Computed values

Mn diffusion along the coincidence interface of Rh(111) with Al-terminated α-Al2O3(0001), matched at 3:1 surface cells, rotated by 30°, Al2O3 strained by -2.2% and -2.2% by RPBE (remark: the same calculation in r2SCAN missed its lab check; an idealized interface; the cell's two interfaces act on each other across the thin layer) → relative stability of substitutional Mn (energy above the lowest-energy Mn state there) 0.00 eV, energy of the Mn–vacancy complex on Rh sites above the most stable Mn configuration there 0.91 eV, energy of the Mn interstitial/interstitialcy relative to the lowest-energy Mn configuration there 1.03 eV